First-principles data

Compound & Case & Method & Remark & Log10 of the net rate per site in s⁻¹, ignoring competing reactions (150 °C) & Log10 of the net rate per site in s⁻¹, ignoring competing reactions (250 °C) & Log10 of the net rate per site in s⁻¹, ignoring competing reactions (350 °C) & Log10 of the net rate per site in s⁻¹, ignoring competing reactions (450 °C) \\
\hline
dried a-SiO2 with strained, exposed Si sites and 1.4 free OH/nm² & reaction Si3H8 → SiH(SiH3)2* + H* (opening one of the surface's Si-O bonds), 1.45 nm² slab cell, gas phase at 10 Pa & transition-state theory on r2SCAN+rVV10 & this method missed its lab check on sticking probabilities; one patch of a glass that a learned potential made; the product can fall back, so it assumes a further step that takes 1 s; the slab has a lower form & -1.2 & -1.2 & -1.3 & -2.5 \\